{"compound": "Zn4SSe3", "space_group": "Pmn21", "method": "HSE06", "calculated electronic band gap [eV]": 2.69}
{"compound": "ZrSnPt3Se10", "space_group": "P3m1", "system": "+0.8% biaxial strain in the (0001) plane", "method": "GFN1-xTB (tight binding)", "remark": "doubtful: it relaxed to a cell whose proportions differ from the given one's by over 8%", "density of states within about 0.4 eV of the Fermi energy [states/eV per atom]": 0.564, "strain energy per atom [meV atom⁻¹]": 0.624, "mean in-plane normal stress in the tension-positive convention [GPa]": 0.748}
{"compound": "Bi2CoO6", "space_group": "P-31m", "method": "PBEsol", "density of states within about 0.2 eV of the Fermi energy [states/eV per atom]": 0.632, "spin polarisation near the Fermi level [%]": -41.13, "largest single-site spin moment (m_max) [μB]": 1.042}
{"compound": "Mn2GeBr6", "space_group": "P-31m", "system": "ordered P-31m structure with 33% unlike-atom pairs", "method": "LDA", "remark": "doubtful: it includes the strain energy of another functional's geometry", "total energy with respect to the P-31m configuration with 67% unlike-atom pairs [meV atom⁻¹]": 5.042}
{"compound": "InSc2Te", "space_group": "R-3m", "method": "MN15-L", "density of states within about 0.2 eV of the Fermi energy [states/eV per atom]": 0.442, "Fermi-surface average of vF [10⁵ m/s]": 4.727}
{"compound": "Ir4Ca4Si3Ge", "space_group": "R3", "method": "HSE06", "density of states within about 0.4 eV of the Fermi energy [states/eV per atom]": 0.467}
{"compound": "SnZn3Ru4", "space_group": "I4/mmm", "method": "HSE06", "volume per atom [Å^3/atom]": 14.1}
{"compound": "PtTe2", "space_group": "P6_3mc", "method": "SCAN", "density of states within about 0.2 eV of the Fermi energy [states/eV per atom]": 0.322}